Within PBEsol ΔSCF on r2SCAN+rVV10 geometries, a Cl atom (in Cl3Hf; bonded to Hf, and to Hf of the surface) of reacted HfCl4 (split into Cl3Hf (on Hf and O) and Cl (on Hf)) on bare a-HfO2 surface (surface coverage 0.84 nm⁻²) (remark: not checked against measurements; one small patch, and a learned potential made the glass; other products may be lower) is found to have a ΔBE(Cl 2p3/2) vs. Cl bonded to Hf in HfCl4(g) of -1.12 eV.
A Cl atom (bonded to N of the surface) of reacted ClF3 (split into Cl (on N) and 3 × F (on Si)) on pristine β-Si3N4(0001) (surface coverage 0.67 nm⁻²) was studied in r2SCAN ΔSCF on r2SCAN+rVV10 geometries (remark: not checked against measurements; the surface is metastable, as it has a lower form; other products may be lower; less sure, as electrons probably drifted into a level that the hole pulls down), where its Cl 2p3/2 binding energy shift relative to Cl bonded to 3 F in gas-phase ClF3 equals -6.55 eV and its Cl 2p3/2 core-level shift minus its initial-state part, relative to Cl bonded to 3 F in gas-phase ClF3 equals -2.62 eV.
Within r2SCAN ΔSCF on r2SCAN+rVV10 geometries, a Cl atom (bonded to Ga of the surface) of reacted AlCl3 (split into AlCl2 (on Ga and O) and Cl (on Ga)) on pristine β-Ga2O3(010) (surface coverage 0.73 nm⁻²) (remark: not checked against measurements; the surface is metastable, as it has a lower form; other products may be lower) is found to have a ΔBE(Cl 2p3/2) vs. Cl bonded to Al in AlCl3(g) of -2.16 eV, an initial-state component of the Cl 2p3/2 binding energy shift with respect to Cl bound to Al in gaseous AlCl3 of -0.67 eV and a core-hole screening part of the Cl 2p3/2 CLS relative to Cl bonded to Al in an isolated AlCl3 molecule of -1.49 eV.
A Cl atom (in Cl2H2O2W; bonded to W; accepting an H bond from O) of the adsorbed product of the step O-WCl3(OH)* + H2O → O-WCl2(OH)2* + HCl (earlier: WCl5 binds at O-H and loses Cl as HCl, then H2O replaces the grafted group's Cl with OH, releasing HCl) on silanol-terminated SiO2 (α-cristobalite, (101) face) with 4.9 single ≡Si–OH sites per nm² (surface coverage 0.61 nm⁻²) was studied in HSE06 ΔSCF on r2SCAN+rVV10 geometries (remark: not checked against measurements; the product may have lower forms), where its ΔBE(Cl 2p3/2) vs. Cl bonded to H in HCl(g) equals -3.12 eV.
Within RPBE ΔSCF on r2SCAN+rVV10 geometries, a Cl atom (bonded to W) of intact adsorbed WCl5 on bare NiSi(010), in the setting Pnma, whose b is the shortest axis (coverage 0.89 per nm²) (remark: not checked against measurements; the thin slab distorts; the surface is metastable, as it has a lower form; at best metastable, as a reacted form is lower; a charge-transfer final state, so the main line may lie higher) is found to have a Cl 2p3/2 binding energy shift relative to Cl bonded to H in gas-phase HCl (work function of the adsorbate-free surface added) of -5.00 eV.
Within r2SCAN ΔSCF on r2SCAN+rVV10 geometries, a Cl atom (in Cl2OV; bonded to V; accepting an H bond from O; Cl-V 2.29 Å) of the adsorbed product of the step O-H* + VOCl3 → O-VOCl2* + HCl on hydroxylated α-Al2O3(0001) (15.3 bridging OH/nm²) (surface coverage 0.73 nm⁻²) (remark: not checked against measurements; the product may have lower forms) is found to have a ΔBE(Cl 2p3/2) vs. Cl bonded to V in VOCl3(g) of -4.09 eV, an initial-state component of the Cl 2p3/2 binding energy shift with respect to Cl bound to V in gaseous VOCl3 of -3.10 eV and a core-hole screening part of the Cl 2p3/2 CLS relative to Cl bonded to V in an isolated VOCl3 molecule of -0.99 eV.